ThCe<sub>5</sub>N<sub>6</sub> in C2/m, no. 12 by r²SCAN -> formation energy from the elements -1.7 eV/atom
Ba<sub>7</sub>AgB<sub>6</sub>O<sub>18</sub> in P-1, no. 2 by r²SCAN -> formation energy from the elements -2.7 eV/atom
C<sub>2</sub>H<sub>4</sub>BrN<sub>3</sub> in P2<sub>1</sub>/c, no. 14 by r²SCAN+rVV10 -> formation energy from the elements -0.2 eV/atom
AuAgLa in Immm, no. 71 by r²SCAN -> formation energy from the elements -0.6 eV/atom
YAgCsBr<sub>6</sub> in C2, no. 5 by r²SCAN+rVV10 -> formation energy from the elements -1.5 eV/atom
LaRu3B2 in P6/mmm by r²SCAN -> formation energy from the elements -0.4 eV/atom
C<sub>18</sub>H<sub>16</sub>BrN in P-1, no. 2 by r²SCAN+rVV10 -> formation energy from the elements 0.0 eV/atom
AlCu<sub>3</sub> in Immm, no. 71 by r²SCAN -> formation energy from the elements -0.2 eV/atom; vs experimental value: AlCu3 (phase not stated): formation enthalpy -16.8 kcal/mol (298 K)